DFT results

Task: estimate the DFT (PBE) result for a (111) slab of B2 YRh (Pm-3m, No. 221).
Answer: specific surface energy 1.39 J/m²

Task: estimate the HSE06, with the vacuum from r²SCAN+rVV10 result for a (100) slab of HgGa2S4 (mercury gallium sulfide) (I-42m, No. 121).
Answer: HSE06-calculated ionization energy (IE) 6.98 eV and electron affinity (EA) from the HSE06 hybrid functional 4.42 eV

Task: estimate the r²SCAN+rVV10 result for Ba2Ca(O2)3 (C2/c, No. 15).
Answer: formation energy with respect to competing phases 33 meV/atom

Task: estimate the r²SCAN-D4 result for CFBr2(CH3).
Answer: E_latt 47.1 kJ mol⁻¹ and Vm 76.9 cm³/mol